First-principles data

Calculations on Cu substituting for Al at the Σ5 (210)[001] symmetric tilt grain boundary in L12 Al3Sc (one solute atom per 1.12 nm²) with RPBE (remark: not checked against measurements) yield a Rice-Wang change in work of separation per solute atom, solute left in its as-cleaved position (negative if embrittling) of 0.71 eV.